Simulation summary

YNi2B2C (I4/mmm) (-1% biaxial strain in the (001) plane) was studied in vdW-DF-cx, where its density of electronic states g(E) within roughly 0.2 eV on either side of the Fermi level equals 0.488 states/eV per atom, its strain energy equals 2.131 meV per atom and its average in-plane normal stress (+ tensile, − compressive) equals -3.245 GPa.
SiC (P6$_3$/mmc) was studied in r²SCAN+rVV10, where its density of electronic states g(E) within roughly 0.2 eV on either side of the Fermi level equals 0.082 states/eV per atom.
YSc$_2$N$_3$ (P$\bar{3}$m1) was studied in PBEsol, where its density of electronic states g(E) within roughly 0.2 eV on either side of the Fermi level equals 0.028 states/eV per atom, its modulus of rigidity (Hill average) equals 146.2 GPa, its Young's modulus (Voigt–Reuss–Hill average) equals 351.0 GPa, its elastic stiffness coefficient c$_{11}$ equals 385.7 GPa, its elastic stiffness coefficient c$_{12}$ equals 100.2 GPa and its elastic stiffness coefficient c$_{13}$ equals 96.13 GPa.
Within PBE, Au$_3$AgIn (P3m1) (ε$_{biax}$ = +2% in the (0001) plane) is found to have a density of electronic states g(E) within roughly 0.2 eV on either side of the Fermi level of 0.310 states/eV per atom.
Within LDA, MoReTe$_4$ (P$\bar{6}$m2) is found to have a density of electronic states g(E) within roughly 0.2 eV on either side of the Fermi level of 0.647 states/eV per atom and a largest single-site spin moment (m$_{max}$) of 0.000 μB.
Ag$_2$In (Amm2) was studied in PBE+D3(BJ), where its density of electronic states g(E) within roughly 0.2 eV on either side of the Fermi level equals 0.301 states/eV per atom.
Within PBEsol+SOC, eta-Cu$_2$In (P6$_3$/mmc) (at a pressure of 10 GPa) is found to have a density of electronic states g(E) within roughly 0.2 eV on either side of the Fermi level of 0.169 states/eV per atom.
Within PBE, hcp Au (P6$_3$/mmc) is found to have a density of electronic states g(E) within roughly 0.2 eV on either side of the Fermi level of 0.310 states/eV per atom and a Fermi-surface average of v$_F$ of 12.83 10⁵ m/s.